DFT results

* (010) TaVH surface (space group Cm), 8.1 Å film: MACE-MPA-0 (machine-learned potential) surface energy per unit area 2.49 J m-2
* (100) AgInBi surface (space group Imm2), 6.4 Å film: GGA-PBEsol surface energy per unit area 0.40 J m-2
* (001) Pd₂Ni₃ surface (space group Immm), 20.3 Å film: GGA-PBE surface energy per unit area 1.56 J m-2
* (110) zinc-blende cadmium(II) selenide surface, 11.0 Å film: optB88-vdW (remark: doubtful: it includes the strain energy of another functional's geometry) surface energy per unit area 0.43 J m-2